DFT results

At the PET-OMAD-S (machine-learned potential) level, BaPdRuSi2 (space group I-4m2) shows an elastic constant C44 of 57.20 GPa, a frequency of the highest optical mode at Γ in the computed cell of 350.2 cm^-1, a Poisson's ratio (Voigt–Reuss–Hill average) of 0.230, a polycrystalline longitudinal sound velocity of 4.382 km/s, an isotropic aggregate V_S of 2.596 km/s and an elastic Debye temperature θ_D of 315.5 K.